Relaxed structures from a DFT study of Ga on Si's site next to Ga on Si's site in SiC (P63mc)

They can include metastable forms and reference structures, such as a clean host or a free molecule. Learned potentials proposed many of the starting structures, and made any amorphous part.

A periodic cell (C200Ga2Si198, charge -2), relaxed in r2SCAN:
400
Lattice="15.3893 0 0 -7.6947 13.3275 0 0 0 20.1545" pbc="T T T"
Si -0.001 0.001 0.005
Si 3.078 0 -0.001
Si 6.155 0.001 0
Si 9.233 0.001 -0.001
Si 12.312 -0.001 0.002
Si -1.539 2.666 0.006
Si 1.538 2.666 0.005
Si 4.617 2.667 0.001
Si 7.694 2.667 0.001
Si 10.772 2.666 0.001
Si -3.079 5.331 0.001
Si 0.001 5.331 0.002
Si 3.077 5.331 0.004
Si 6.155 5.331 0.002
Si 9.233 5.331 0.002
Si -4.618 7.996 0.001
Si -1.54 7.997 -0.001
Si 1.54 7.997 -0.001
Si 4.617 7.997 0.002
Si 7.694 7.997 0.002
Si -6.157 10.661 0.001
Si -3.079 10.662 0
Si 0 10.662 -0.001
Si 3.078 10.661 -0.001
Si 6.156 10.663 0.004
C 0.001 0 1.888
C 6.156 0 1.885
C 9.231 0.001 1.882
C -1.54 2.666 1.887
C 1.539 2.665 1.888
C 4.619 2.667 1.884
C 7.694 2.666 1.887
C 10.77 2.667 1.884
C -3.08 5.333 1.884
C 0.002 5.334 1.883
C 3.077 5.331 1.889
C 6.155 5.331 1.889
C 9.233 5.331 1.889
C -4.618 7.997 1.887
C -1.541 7.999 1.882
C 1.541 7.998 1.883
C 4.617 7.997 1.889
C 7.694 7.997 1.889
C -6.156 10.66 1.884
C -3.078 10.662 1.885
C 0 10.662 1.885
C 3.077 10.66 1.883
C 6.155 10.662 1.889
C -4.614 13.326 1.88
C 4.615 13.324 1.883
Si -0.001 1.778 2.534
Si 3.08 1.775 2.519
Si 6.156 1.777 2.521
Si 9.234 1.777 2.521
Si 12.308 1.774 2.523
Si -1.538 4.447 2.523
Si 1.536 4.441 2.529
Si 4.615 4.442 2.523
Si 7.695 4.443 2.523
Si 10.774 4.442 2.524
Si -3.078 7.108 2.521
Si 0 7.112 2.516
Si 3.076 7.108 2.523
Si 6.155 7.109 2.523
Si 9.234 7.108 2.523
Si -4.617 9.774 2.521
Si -1.54 9.774 2.519
Si 1.539 9.773 2.519
Si 4.616 9.775 2.523
Si 7.694 9.775 2.523
Si -6.153 12.438 2.519
Si -3.078 12.439 2.519
Si 0 12.44 2.519
Si 3.074 12.437 2.516
Si 6.156 12.442 2.529
C -0.001 1.778 4.417
C 3.088 1.77 4.399
C 6.158 1.776 4.412
C 9.23 1.776 4.412
C 12.3 1.77 4.397
C 1.537 4.442 4.417
C 4.616 4.442 4.415
C 7.694 4.443 4.416
C 10.772 4.443 4.415
C -1.538 4.457 4.397
C -3.079 7.112 4.412
C 0 7.123 4.396
C 3.077 7.109 4.415
C 6.155 7.108 4.416
C 9.233 7.108 4.416
C -4.615 9.772 4.412
C -1.54 9.776 4.41
C 1.537 9.774 4.41
C 4.616 9.774 4.415
C 7.695 9.774 4.415
C -6.145 12.433 4.399
C -3.073 12.437 4.409
C -0.003 12.438 4.41
C 3.065 12.431 4.396
C 6.155 12.441 4.417
Si 6.156 -0.001 5.038
Si 4.616 2.662 5.041
Si 7.696 2.664 5.041
Si 10.776 2.66 5.044
Si -3.071 5.331 5.044
Si -0.003 5.347 5.047
Si 3.071 5.328 5.045
Si 6.154 5.33 5.041
Si 9.236 5.329 5.042
Si -4.615 7.997 5.041
Si -1.537 7.999 5.038
Si 1.536 7.999 5.04
Si 4.614 7.998 5.042
Si 7.694 7.999 5.041
Si -6.153 10.665 5.041
Si -3.077 10.662 5.038
Si -0.001 10.662 5.036
Si 3.074 10.664 5.04
Si 6.155 10.67 5.045
Si -4.613 13.325 5.039
Si 1.537 13.325 5.038
Si 4.601 13.322 5.047
Si 0.012 0 5.052
Si 1.545 2.655 5.052
Si 13.836 2.674 5.052
C 6.158 -0.001 6.926
C 1.629 2.611 6.895
C 4.636 2.666 6.928
C 7.693 2.667 6.928
C 10.751 2.664 6.929
C 13.759 2.718 6.855
C 3.076 5.33 6.93
C 6.155 5.332 6.929
C 9.231 5.333 6.929
C -3.087 5.35 6.929
C 0.004 5.45 6.89
C -4.619 7.998 6.928
C -1.549 8.016 6.926
C 1.548 8.013 6.927
C 4.617 7.996 6.929
C 7.694 7.996 6.929
C -6.146 10.645 6.928
C 3.068 10.647 6.927
C -3.076 10.661 6.926
C -0.002 10.663 6.925
C 6.156 10.664 6.93
C -7.602 13.277 6.895
C -4.587 13.31 6.926
C 1.517 13.326 6.926
C 4.516 13.265 6.89
Si 1.557 0.878 7.541
Si 10.768 0.875 7.546
Si 3.076 3.536 7.548
Si 12.315 3.552 7.539
Si -1.529 6.23 7.546
Si 1.526 6.231 7.547
Si 4.6 11.556 7.547
Si 7.709 11.561 7.548
Si 4.622 0.886 7.553
Si 7.691 0.887 7.554
Ga 13.84 0.892 7.556
Si 9.233 3.55 7.556
Ga -0.008 3.561 7.556
Si 6.159 3.552 7.556
Si 4.61 6.217 7.556
Si 7.694 6.22 7.557
Si 10.776 6.222 7.556
Si -3.079 8.889 7.554
Si 0 8.886 7.552
Si 3.074 8.887 7.555
Si 6.155 8.892 7.556
Si 9.236 8.883 7.556
Si -4.612 11.548 7.553
Si -1.539 11.551 7.554
Si 1.538 11.55 7.552
C 1.54 0.888 9.454
C 4.618 0.888 9.454
C 7.694 0.889 9.454
C 10.773 0.887 9.453
C 3.076 3.552 9.454
C 6.156 3.554 9.455
C 9.232 3.554 9.455
C 12.313 3.553 9.454
C -1.537 6.221 9.453
C 1.536 6.22 9.454
C 4.616 6.22 9.454
C 7.694 6.22 9.455
C 10.772 6.221 9.455
C -3.078 8.886 9.454
C -0.001 8.886 9.453
C 3.077 8.886 9.455
C 6.155 8.886 9.454
C 9.233 8.885 9.455
C -4.616 11.55 9.454
C -1.539 11.551 9.453
C 1.538 11.551 9.453
C 4.615 11.553 9.454
C 7.696 11.553 9.454
C 13.85 0.891 9.569
C -0.003 3.553 9.569
Si 3.07 0.005 10.072
Si 6.154 0.001 10.073
Si 9.239 0.002 10.072
Si 12.323 0.009 10.087
Si 15.381 0.011 10.084
Si -1.531 2.661 10.104
Si 1.525 2.667 10.084
Si 4.61 2.667 10.072
Si 7.696 2.666 10.073
Si 10.782 2.664 10.067
Si -3.072 5.323 10.067
Si -0.002 5.316 10.087
Si 3.071 5.327 10.068
Si 6.154 5.331 10.073
Si 9.235 5.33 10.072
Si -4.617 7.995 10.073
Si -1.538 7.99 10.072
Si 1.538 7.992 10.072
Si 4.616 7.997 10.072
Si 7.694 7.998 10.073
Si -6.16 10.667 10.072
Si -3.08 10.662 10.073
Si 0.001 10.662 10.072
Si 3.082 10.666 10.072
Si 6.156 10.671 10.068
C 6.156 0 11.967
C 9.232 -0.001 11.968
C 1.548 2.659 11.987
C 4.617 2.664 11.968
C 7.694 2.665 11.967
C 10.772 2.664 11.968
C 13.841 2.671 12.006
C -3.077 5.332 11.968
C -0.001 5.344 11.988
C 3.076 5.331 11.966
C 6.155 5.331 11.966
C 9.234 5.331 11.967
C -4.617 7.997 11.967
C -1.539 7.998 11.968
C 1.538 7.998 11.968
C 4.616 7.997 11.966
C 7.694 7.997 11.966
C -6.154 10.662 11.968
C -3.078 10.662 11.967
C -0.001 10.662 11.966
C 3.076 10.662 11.968
C 6.155 10.664 11.966
C -7.685 13.323 11.987
C -4.614 13.326 11.97
C 4.605 13.322 11.988
Si -0.002 1.778 12.603
Si 3.078 1.775 12.602
Si 6.155 1.778 12.593
Si 9.236 1.777 12.593
Si 12.311 1.775 12.606
Si -1.538 4.444 12.606
Si 1.536 4.44 12.598
Si 4.614 4.442 12.593
Si 7.695 4.442 12.593
Si 10.776 4.441 12.593
Si -3.077 7.106 12.593
Si 0 7.11 12.602
Si 3.076 7.107 12.593
Si 6.155 7.109 12.593
Si 9.234 7.108 12.593
Si -4.618 9.774 12.593
Si -1.539 9.773 12.593
Si 1.539 9.773 12.593
Si 4.617 9.776 12.593
Si 7.694 9.777 12.593
Si -6.154 12.44 12.602
Si -3.079 12.44 12.594
Si 0 12.44 12.593
Si 3.076 12.438 12.602
Si 6.156 12.443 12.598
C 0.001 1.777 14.504
C 3.081 1.775 14.501
C 6.156 1.777 14.493
C 9.233 1.777 14.494
C 12.307 1.776 14.505
C -1.54 4.447 14.505
C 1.539 4.443 14.499
C 4.616 4.442 14.493
C 7.694 4.443 14.492
C 10.772 4.443 14.494
C -3.078 7.109 14.494
C 0 7.113 14.5
C 3.077 7.108 14.493
C 6.155 7.108 14.492
C 9.233 7.108 14.492
C -4.617 9.773 14.493
C -1.539 9.774 14.493
C 1.538 9.774 14.493
C 4.616 9.774 14.493
C 7.695 9.774 14.493
C -6.152 12.437 14.501
C -3.077 12.439 14.493
C -0.001 12.439 14.492
C 3.074 12.437 14.5
C 6.155 12.439 14.499
Si 0.001 0 15.118
Si 3.079 -0.001 15.118
Si 6.156 0 15.113
Si 9.232 0 15.116
Si 12.31 -0.001 15.118
Si -1.54 2.666 15.118
Si 1.539 2.665 15.118
Si 4.617 2.665 15.116
Si 7.695 2.665 15.113
Si 10.772 2.665 15.117
Si -3.078 5.332 15.117
Si 0 5.333 15.118
Si 3.077 5.331 15.115
Si 6.155 5.331 15.113
Si 9.234 5.331 15.113
Si -4.617 7.997 15.113
Si -1.539 7.998 15.116
Si 1.539 7.998 15.116
Si 4.616 7.997 15.113
Si 7.694 7.997 15.113
Si -6.155 10.662 15.116
Si -3.078 10.662 15.113
Si 0 10.662 15.113
Si 3.077 10.662 15.116
Si 6.155 10.663 15.115
C 0 -0.001 17.008
C 3.078 0 17.008
C 6.156 0 17.004
C 9.232 0.001 17.006
C 12.311 -0.001 17.008
C -1.54 2.666 17.009
C 1.54 2.666 17.008
C 4.618 2.667 17.006
C 7.694 2.666 17.004
C 10.771 2.667 17.007
C -3.08 5.332 17.007
C 0.001 5.332 17.008
C 3.079 5.332 17.006
C 6.156 5.332 17.004
C 9.233 5.332 17.004
C -4.618 7.997 17.004
C -1.54 7.997 17.006
C 1.54 7.997 17.006
C 4.617 7.996 17.004
C 7.694 7.996 17.004
C -6.156 10.661 17.006
C -3.078 10.662 17.004
C 0 10.662 17.004
C 3.078 10.661 17.006
C 6.156 10.661 17.006
Si 1.538 0.889 17.638
Si 4.617 0.889 17.636
Si 7.694 0.89 17.635
Si 10.772 0.889 17.637
Si 13.85 0.889 17.638
Si 0 3.554 17.638
Si 3.078 3.554 17.637
Si 6.156 3.555 17.636
Si 9.233 3.555 17.636
Si 12.311 3.554 17.638
Si -1.539 6.22 17.637
Si 1.539 6.22 17.637
Si 4.617 6.22 17.636
Si 7.694 6.22 17.635
Si 10.771 6.22 17.636
Si -3.079 8.885 17.635
Si 0 8.885 17.635
Si 3.078 8.885 17.636
Si 6.155 8.885 17.636
Si 9.233 8.885 17.636
Si -4.617 11.55 17.636
Si -1.539 11.551 17.634
Si 1.539 11.551 17.635
Si 4.617 11.55 17.637
Si 7.694 11.551 17.637
C 1.539 0.889 19.531
C 4.617 0.89 19.529
C 7.694 0.89 19.529
C 10.772 0.889 19.53
C 13.85 0.888 19.531
C 0 3.554 19.531
C 3.078 3.555 19.531
C 6.156 3.555 19.53
C 9.232 3.555 19.53
C 12.311 3.555 19.531
C -1.54 6.22 19.53
C 1.54 6.22 19.53
C 4.617 6.22 19.531
C 7.694 6.22 19.531
C 10.771 6.22 19.53
C -3.08 8.885 19.529
C 0 8.885 19.529
C 3.079 8.884 19.528
C 6.156 8.885 19.531
C 9.233 8.884 19.53
C -4.617 11.55 19.529
C 4.617 11.549 19.53
C -1.539 11.551 19.529
C 1.539 11.551 19.529
C 7.694 11.55 19.531
